Calculated properties

Crystal; Symmetry; Case; Functional; Remark; Substitutional energy [eV]
Sn2Ge3Si3; #156; As substitutional on Ge (site 3 of 3), on 1 of 12 sublattice sites; DFT (LDA); doubtful: it includes the strain energy of another functional's geometry; 0.0
CdHg2SeTe2; #156; S substitutional on Se, on 1 of 4 sublattice sites; MACE-MPA-0 (machine-learned potential); -; 0.3
CuCrS2; R3m; Te substituting for S (4-fold site), 1 in 14; DFT-PBEsol; -; 1.6
TaNbSe2Te2; #187; Sb substitutional on Se, on 1 of 8 sublattice sites; PBE+D3(BJ); -; 1.8
Li3AsO4; Pmn21; N substituting for O (site 3 of 3), 1 in 16; r2SCAN+rVV10; -; 5.2
Mg8SiGe3; #221; In substitutional on Mg, on 1 of 16 sublattice sites; vdW-DF-cx; doubtful: it includes the strain energy of another functional's geometry; 0.9
6R-CaSi2; R-3m; In substituting for Si (site 1 of 2), 1 in 16; DFT-PBEsol; -; 0.8
Ti2AlN MAX phase; -; S substitutional on N, on 1 of 8 sublattice sites; DFT (LDA); doubtful: it includes the strain energy of another functional's geometry; 2.9